Computed values

crystal & space group & method & calculated E_gap [eV] \\
\hline
ReTi2S2Se4 & P3m1 & DFT (PBEsol) & 0.00 \\